Computed values

At the DFT (PBE) level, monoclinic In2GaYN4 in Cm, #8 shows a hole mass (harmonic mean over directions) of 1.516 m_e.
According to PET-OMat-S (machine-learned potential), tetragonal TiNb4Ru5 in P4/mmm, #123 has a lowest optical phonon at the zone centre (negative if imaginary) of -37.46 cm⁻¹.